First-principles data

formula & case & theory & remark & thermochemical threshold energy at 0 K [eV] \\
\hline
the gas-phase ion-pair formation e⁻ + Cu(acac) → Cu⁺ + acac⁻ + e⁻ & acac: acetylacetonato & B2GP-PLYP-D3(BJ)//ωB97X-D3(BJ) & not checked against measurements & 8.55 \\
NbF4(AsH3) + F⁻ channel of DEA to gaseous NbF5(AsH3) & - & PBE0-D3(BJ)//ωB97X-D3(BJ) & not checked against measurements & 1.97 \\
the gas-phase dissociative electron attachment e⁻ + CH2=NH → H2CN + H⁻ & parent molecule: methanimine & ωB97M-V//ωB97X-D3(BJ) & not checked against measurements & 2.93 \\
gas-phase dissociative ionization e⁻ + SiMe3(NH2) → SiMe2(NH2)⁺ + CH3 + 2 e⁻ & - & ωB97M-V//ωB97X-D3(BJ) & not checked against measurements & 9.51 \\
electron-induced loss of a singly charged fluorine cation from gas-phase SiFBr3 leaving neutral SiBr3 and 2 free electrons & - & r2SCAN-D4//ωB97X-D3(BJ) & not checked against measurements & 23.75 \\
gas-phase ion-pair formation e⁻ + SnCp → Sn⁺ + Cp⁻ + e⁻ & - & CCSD(T)//ωB97X-D3(BJ) & not checked against measurements & 7.70 \\
H⁻ + NH2CHCH2NH2⁺ ion-pair channel of gas-phase H2NCH2CH2NH2 under electron impact & parent molecule: ethylenediamine & PBE0-D3(BJ)//ωB97X-D3(BJ) & not checked against measurements & 8.54 \\
gas-phase ion-pair formation e⁻ + RhCp(C4H6) → Rh(C4H6)⁺ + Cp⁻ + e⁻ & ligand: butadiene & r2SCAN-D4//ωB97X-D3(BJ) & not checked against measurements & 8.88 \\
dissociative electron attachment to gas-phase SnF3Br yielding SnF2Br⁻ + F & - & ωB97M-V//ωB97X-D3(BJ) & not checked against measurements & 0.45 \\
reaction SbCl2(SH)(g) + e⁻ → SbCl(SH)⁺(g) + Cl(g) + 2e⁻ & - & r2SCAN-D4//ωB97X-D3(BJ) & not checked against measurements & 11.13 \\
the gas-phase dissociative electron attachment e⁻ + WBr6 → WBr5⁻ + Br & - & PBE0-D3(BJ)//ωB97X-D3(BJ) & not checked against measurements & -1.95 \\
gas-phase ion-pair formation e⁻ + Mo(CO)3(PMe3) → Mo(CO)3⁻ + PMe3⁺ + e⁻ & - & ωB97M-V//ωB97X-D3(BJ) & not checked against measurements & 8.42 \\
the gas-phase dissociative electron attachment e⁻ + HfF4(OH2) → HfF4⁻ + H2O & - & B2GP-PLYP-D3(BJ)//ωB97X-D3(BJ) & not checked against measurements & 0.36 \\
gas-phase ion-pair formation e⁻ + InMe2(vinyl) → InMe(vinyl)⁺ + CH3⁻ + e⁻ & - & B2GP-PLYP-D3(BJ)//ωB97X-D3(BJ) & not checked against measurements & 8.55 \\
the gas-phase dissociative ionization e⁻ + TeMe(NCO) → TeMe + NCO⁺ + 2 e⁻ & - & PBE0-D3(BJ)//ωB97X-D3(BJ) & not checked against measurements & 14.29 \\
the gas-phase dissociative electron attachment e⁻ + Co(O2CH)2 → Co(O2CH)⁻ (rearranged) + O2CH & - & B2GP-PLYP-D3(BJ)//ωB97X-D3(BJ) & not checked against measurements & 3.82 \\